Sn<sub>2</sub>GeSe<sub>6</sub>, free-standing 2D crystal | DFT-LDA | electron effective mass 0.29 m_e
γ-Nb<sub>4</sub>N<sub>3</sub> (I4/mmm), biaxial ε<sub>∥</sub> = -0.75%, (110) plane | GGA-PBE | density of states within about 0.2 eV of the Fermi level 0.403 states/eV per atom | energy relative to the unstrained cell 2.389 meV/atom | mean in-plane stress, positive in tension -4.028 GPa
AgBePt2 (#225) | GGA-PBEsol | computed band gap 0.00 eV
3R-MoTe<sub>2</sub> | rev-vdW-DF2 | lowest optical phonon at the zone centre (negative if imaginary) 116.5 cm⁻¹